Computed values

GGA-PBEsol gives Bi2ScFeO6 (R3) a net magnetization of 0.5 μB per atom.

r²SCAN gives the (110) Ru2FeSn surface (Fm-3m, No. 225) (film 4.3 angstroms in thickness) a net magnetization of 1.2 μB per atom.

GGA-PBE gives HfVS4 (P2/m, No. 10) a net magnetization of 0.2 μB per atom.

LDA predicts that the (110) L10 iron platinum surface (P4/mmm, No. 123) (film 3.8 angstroms in thickness) has a net magnetization of 1.8 μB per atom.

LDA predicts that the (001) RhCo2 surface (Immm, No. 71) (film 15.4 angstroms in thickness) has a net magnetization of 1.2 μB per atom.

GGA-PBEsol predicts that YMn2GeC (Cmcm, No. 63) has a net magnetization of 0.5 μB per atom.

r²SCAN+rVV10 gives the (001) surface of ferrite (iron) (film 21.2 angstroms in thickness) a net magnetization of 2.7 μB per atom.

GGA-PBE predicts that the (110) Fe2CoPd surface (P4/mmm, No. 123) (film 3.9 angstroms in thickness) has a net magnetization of 2.0 μB per atom.

r²SCAN+rVV10 predicts that a sheet of MnFePBr (Pmm2) (4 layers) has a net magnetization of 1.4 μB per atom.

GGA-PBE predicts that Fe2Ni (C2/m, No. 12) has a net magnetization of 1.9 μB per atom.

WC gives L12 Ni3Fe a net magnetization of 1.2 μB per atom. Experiment gives it a saturation moment per atom of 1.22 μB (single crystal, 300 K, atomically ordered, volume magnetization).

GGA-PBEsol gives the (100) CuMnAs surface (P4/nmm, No. 129) (film 5.3 angstroms in thickness) (remark: not the ground state) a net magnetization of 1.2 μB per atom.

GGA-PBE gives the (110) FeCoB surface (Fmmm, No. 69) (film 3.6 angstroms in thickness) a net magnetization of 1.1 μB per atom.

LDA gives a (111)-oriented slab of nickel (Ni) (thickness ≈ 10 Å, Fe substituted for the outermost Ni) a net magnetization of 1.3 μB per atom.

GGA-PBEsol predicts that Co3Ag3Cu3InPd2 (P3m1, No. 156) has a net magnetization of 0.4 μB per atom.

GGA-PBEsol gives the (001) rutile-type manganese(II) fluoride surface (film 9.9 angstroms in thickness) (remark: not the ground state) a net magnetization of 1.7 μB per atom.